Calculated properties

| crystal | space group | functional | remark | SnTe–CaTe mixing energy (Fm-3m endmembers as reference) [meV atom⁻¹] |
|---|---|---|---|---|
| CaSn3Te4 (calcium tin telluride) | Pm-3m, #221 | r2SCAN | doubtful | 10.86 |